| Formula | System | Functional | Remark | Transition level above valence band of amorphous HfO2 (+2/+1) [eV] |
|---|---|---|---|---|
| an O vacancy with added 2 F near the interface of amorphous HfO2 on amorphous SiO2 | 2.0 Å into the amorphous HfO2 from interface 1 | HISS | one site in one model; a metastable level in HSE06; involves a charge at which the stack's own anions bond to each other; the same calculation in HSE06 missed its lab check | 2.14 |